[DFT (r2SCAN)] Hf4IrSi (P4/mcc): hafnium electric field gradient (V_zz) = 12.0 ×10²¹ V/m², (V_xx − V_yy)/V_zz at the Hf site = 0.69, magnitude of the Hf quadrupole coupling constant = 980 MHz, highest-frequency Hf NQR line = 199 MHz, iridium electric field gradient (V_zz) = -29.1 ×10²¹ V/m², (V_xx − V_yy)/V_zz at the Ir site = 0.00
[GW (G0W0 from r2SCAN)] CuGaOS (#14): computed smallest direct band-gap energy E_g,dir = 1.50 eV, computed E_gap with SO coupling = 1.49 eV, computed smallest direct gap including spin–orbit coupling (SOC) = 1.49 eV
[r2SCAN+rVV10] AuAsTe (Ima2): T_lum (film thickness 10 nm) = 28 %
[DFT (r2SCAN)] skutterudite ThOs4P12, Os-189 Mossbauer data: Os isomer shift relative to a ¹⁸⁹Ir source = -0.03 mm/s, Os quadrupole interaction eQV_zz = 6.72 mm/s, osmium electric field gradient (V_zz) = 9.43 ×10²¹ V/m², (V_xx − V_yy)/V_zz at the Os site = 0.00
[DFT (r2SCAN)] Ta2RhAu (Pmmm): gold electric field gradient (V_zz) = 17.9 ×10²¹ V/m², (V_xx − V_yy)/V_zz at the Au site = 0.97, magnitude of the Au quadrupole coupling constant = 237 MHz, highest-frequency Au NQR line = 136 MHz
[r2SCAN+SOC] NbCoRu (#194): m_orb(Co) for M ∥ c = 0.010 μ_B
[DFT (r2SCAN)] aluminum nitride (#160): m_pol (holes) = 4.0 m₀
[r2SCAN with HSE06 band edges] GaAl7O12 (R-3), N on O's site, site 18f at 0.0 0.16 0.25, in the growth that favours it most: formation energy at the VBM for charge state +2 = 0.64 eV
[r2SCAN+SOC] Ba2MnS3 (#63): Mn orbital moment for magnetization along [140] = 0.007 μ_B, m_orb(Mn) for M ∥ c = 0.005 μ_B
[DFT (r2SCAN)] Hf3Ir3GaGe2 (P-62m): magnitude of the Ir quadrupole coupling constant = 129 MHz, highest-frequency Ir NQR line = 65.2 MHz
[r2SCAN+SOC] Ca4Mn3RuSi4 (#115): m_orb(Ru) for M ∥ c = 0.021 μ_B, m_L(Ru) with spins along the a direction = 0.013 μ_B
[r2SCAN+rVV10 shifted to the HSE06 gap] Tl2MnSiS4 (#2): refractive index n (λ → ∞) = 2.44, high-frequency dielectric constant ε_∞ = 5.97, index of refraction at 589 nm = 2.61, zero-frequency electronic birefringence Δn(0) = 0.070, double refraction for 589 nm light = 0.086, V-number = 11
[r2SCAN with HSE06 band edges] HfSnO4 (#65), hafnium self-interstitial (Hf(i)) (remark: further charges may be stable): transition level (+4/+2) below E_c = 1.19 eV
[DFT (r2SCAN)] SrNi2IrGa4 (#166): iridium electric field gradient (V_zz) = -3.71 ×10²¹ V/m², (V_xx − V_yy)/V_zz at the Ir site = 0.00, magnitude of the Ir quadrupole coupling constant = 73.3 MHz
[hybrid DFT (HSE06)] K4Ce3AgS8 (#166): maximum magnitude of the atomic-sphere moment μ(Ce) = 0.99 μ_B
[r2SCAN with HSE06 band edges] pyrochlore yttrium pyrogermanate (#227), gadolinium dopant on an yttrium site (GdY), in the growth that favours it most: formation energy at the VBM for charge state 0 = 0.11 eV
[r2SCAN+rVV10 with HSE06 band edges] AlGaAs2(112) [zincblende (110)]/Bi2GeO5(100) heterojunction (remark: this method missed its lab check): CBO (AlGaAs2 relative to Bi2GeO5) = 1.08 eV
[DFT (r2SCAN)] Ca4TaN4 (#2): formation energy from the elements = -1.30 eV atom⁻¹
[DFT (r2SCAN)] YbOs2P2 (#139): osmium electric field gradient (V_zz) = 6.51 ×10²¹ V/m², (V_xx − V_yy)/V_zz at the Os site = 0.00, magnitude of the Os quadrupole coupling constant = 135 MHz, highest-frequency Os NQR line = 67.7 MHz
[r2SCAN+SOC] SrSnP (#129) (remark: The undoped crystal's own electrons and holes change the coefficient by 10 μV/K or more up to 10²¹ per cm³ at 300 K, up to 10²¹ at 600 K and up to 10²¹ at 900 K, and the second set's often at heavier doping and lower temperature too. Those values, of which some even have their sign reversed, hang on the overlap, and on giving electrons and holes the same relaxation time. r2SCAN can close a real gap. HSE06 gives these bands no gap): intrinsic a-axis thermopower at 600 K = -7 μV/K
[r2SCAN+SOC] YNbPd2Sn2 (#31), valence-band holes (remark: The undoped crystal's own electrons and holes change the coefficient by 10 μV/K or more up to 10¹⁹ per cm³ at 600 K and up to 10²⁰ at 900 K, and the second set's often at heavier doping and lower temperature too. Those values, of which some even have their sign reversed, hang on the gap, and on giving electrons and holes the same relaxation time. HSE06 gives these bands a gap of 0.54 eV): thermopower S with 1e+18 carriers/cm³ at 600 K = 17 μV/K
[DFT (r2SCAN)] TbSnGe (Cmcm), neutral Ge vacancy, Ge-rich (remark: ends as Sn on Ge's site, 4.9 Å from a vacancy of Sn): ΔE_f = 1.25 eV
[DFT (r2SCAN)] Y3Mg3IrPdCu (#174): lowest plasmon energy = 12.26 eV, width of the energy range where the principal components of Re ε differ in sign = 0.00 eV
[r2SCAN+SOC] ZrMnAs (#62): Mn orbital moment for magnetization along the b axis = 0.025 μ_B, m_L(Mn) with spins along the a direction = 0.025 μ_B